Computed values

At the r2SCAN+U level, dimanganese trisulfate in R-3 shows an elastic stiffness constant C11 of 86.0 GPa, an elastic stiffness constant C12 of 14.8 GPa, an elastic stiffness constant C13 of 29.3 GPa, an elastic stiffness constant C33 of 75.9 GPa, an elastic stiffness constant C44 of 40.6 GPa and an elastic stiffness constant C14 of -3.6 GPa.
According to r2SCAN, In2Ag2ScYLi2 in P-4m2 has an electron occupation of the 5s subshell per indium atom of 1.2, an In 5s-band center vs. EF (occupied states) of -6.03 eV, an electron occupation of the 5p subshell per indium atom of 3.0 and an In 5p-band center vs. EF (occupied states) of -2.08 eV.
At the r2SCAN level, PtPdMg4La2 in Amm2 shows an ε1 at 633 nm of -7.0 and an imaginary part of the relative permittivity at 633 nm of 22.
At the r2SCAN level, Ga21Rh4 in Cmce shows a volume per atom of 17 Å3/atom.